Ga2Al2SbAs3 (P3m1) | PET-MAD-S 1.6 (machine-learned potential) | bulk modulus 63 GPa
Ga5Sb2P2As (Pm) | PET-MAD-S 1.6 (machine-learned potential) | bulk modulus 61 GPa
Fe5Co4Ni intermetallic (P4/mmm) | PET-OMat-S (machine-learned potential) | bulk modulus 168 GPa
ordered InAl0.5Ga0.5O3 (Pm) | PBE | bulk modulus 175 GPa